HfZrW4 (F-43m); mBEEF; density of states within about 0.2 eV of the Fermi energy: 0.426 states/eV per atom
BaF6W (No. 225), -1% uniaxial strain along [001]; DFT-r2SCAN (remark: doubtful: the average over energy may be far from the value at the Fermi level itself, and can even change the other way); density of states within about 0.2 eV of the Fermi energy: 1.960 states/eV per atom
AlNb2V3 (No. 166), +1.2% biaxial strain in the (11-20) plane; DFT-HSE06; density of states within about 0.2 eV of the Fermi energy: 0.780 states/eV per atom; total energy per atom referenced to zero strain: 3.020 meV/atom; mean in-plane stress σ_∥ (positive = tensile): 2.550 GPa
AsAuLa (No. 109); DFT-PBEsol; density of states within about 0.2 eV of the Fermi energy: 0.574 states/eV per atom
PdSbSn (No. 216); WC; density of states within about 0.2 eV of the Fermi energy: 0.601 states/eV per atom; Fermi-surface average of v_F: 7.312 10⁵ m/s
ZrTaSnS6 (P3m1); rVV10; density of states within about 0.2 eV of the Fermi energy: 0.306 states/eV per atom
Pd3S3Se2Te (No. 8); r2SCAN+D3(BJ); density of states within about 0.2 eV of the Fermi energy: 0.375 states/eV per atom
Pb2Se3Zn (No. 164); vdW-DF-C09; density of states within about 0.2 eV of the Fermi energy: 0.015 states/eV per atom; shear modulus (VRH average): 23.12 GPa; VRH Young's modulus: 61.55 GPa; elastic tensor component C11: 82.12 GPa; elastic tensor component C12: 49.09 GPa; elastic tensor component C13: 48.57 GPa
PdTa8 (No. 139); HISS; density of states within about 0.2 eV of the Fermi energy: 0.569 states/eV per atom
Al3N2Sb (No. 119); LAK; density of states within about 0.2 eV of the Fermi energy: 0.277 states/eV per atom
Pd2Ta5 (No. 139), +2.4% biaxial strain in the (001) plane; DFT-PBEsol; density of states within about 0.2 eV of the Fermi energy: 0.889 states/eV per atom; total energy per atom referenced to zero strain: 16.30 meV/atom; mean in-plane stress σ_∥ (positive = tensile): 5.877 GPa
Sn2SiGe2 (Cm); BEEF-vdW; density of states within about 0.2 eV of the Fermi energy: 0.061 states/eV per atom